DFT results

GGA-PBEsol predicts that Al6As5Sb (P3m1) (remark: doubtful) has a relative permittivity ε_r (electronic contribution, averaged over directions) of 10.12, a mean phonon thermal conductivity κ_ph at a temperature of 300 K of 33.00 W/(m K), a κ_L (⊥ c, 300 K) of 38.90 W/(m K), a c-axis phonon thermal conductivity κ_ph at T = 300 K of 21.20 W/(m K), an orientation-averaged phonon thermal conductivity at 300 K for isotopically pure material of 33.21 W/(m K) and a directionally averaged long-wavelength refractive index of 3.181. r²SCAN predicts that K6B2AsP3 (P1) has a relative permittivity ε_r (electronic contribution, averaged over directions) of 4.085 and a directionally averaged long-wavelength refractive index of 2.021. GGA-PBEsol gives Lu3Y2GaN6 (P-6m2) (lattice fixed to that of Sc3Y2GaN6) (remark: doubtful) a relative permittivity ε_r (electronic contribution, averaged over directions) of 7.692 and a directionally averaged long-wavelength refractive index of 2.773. GGA-PBEsol predicts that magnesium selenide (Cm) has a relative permittivity ε_r (electronic contribution, averaged over directions) of 4.757 and a directionally averaged long-wavelength refractive index of 2.181. In the lab, MgSe (phase not stated) shows a refractive index of 2.44 (at 589 nm). In the lab, MgSe (rock-salt, Fm-3m) shows an electronic permittivity of 5.95.